Formula, Symmetry, Method, Result
AcBa₂CeSe₄, P2/m, r2SCAN+rVV10, magnitude of the spin contribution to the cerium magnetic moment in the presence of SOC 1.12 μB
Cs2SrU3Se8, R3m, r2SCAN+rVV10, magnitude of the spin contribution to the uranium magnetic moment in the presence of SOC 1.88 μB; total spin magnetization with SOC 5.68 μB per formula unit
PtPu, Cmcm, DFT (r2SCAN), magnitude of the spin contribution to the plutonium magnetic moment in the presence of SOC 4.67 μB
FeTeY₃, P2₁/m, r2SCAN+rVV10, magnitude of the spin contribution to the iron magnetic moment in the presence of SOC 2.56 μB
Cl₈KPu₃, Pm-3m, r2SCAN+rVV10, magnitude of the spin contribution to the plutonium magnetic moment in the presence of SOC 5.16 μB; total spin magnetization with SOC 16.60 μB per formula unit
KO₁₂Pu₃Rb₂, R-3m, DFT (r2SCAN), magnitude of the spin contribution to the plutonium magnetic moment in the presence of SOC 0.95 μB; total spin magnetization with SOC 0.97 μB per formula unit
Na3Y2PaSe6, C2/m, r2SCAN+rVV10, magnitude of the spin contribution to the protactinium magnetic moment in the presence of SOC 1.08 μB
HfFe6Ga6, Immm, DFT (r2SCAN), magnitude of the spin contribution to the iron magnetic moment in the presence of SOC 2.52 μB; total spin magnetization with SOC 13.83 μB per formula unit
AsOSiU, Pmmn, DFT (r2SCAN), magnitude of the spin contribution to the uranium magnetic moment in the presence of SOC 1.61 μB
Br₅CuKPu, C2/c, r2SCAN+rVV10, magnitude of the spin contribution to the plutonium magnetic moment in the presence of SOC 4.65 μB; total spin magnetization with SOC 4.85 μB per formula unit
Cs₂F₁₂Hg₃Li, R-3, DFT (r2SCAN), magnitude of the spin contribution to the mercury magnetic moment in the presence of SOC 0.33 μB; magnitude of the spin contribution to the fluorine magnetic moment in the presence of SOC 0.16 μB
Rb₃S₆Tl₂U, C2/m, r2SCAN+rVV10, magnitude of the spin contribution to the uranium magnetic moment in the presence of SOC 0.41 μB; total spin magnetization with SOC 0.90 μB per formula unit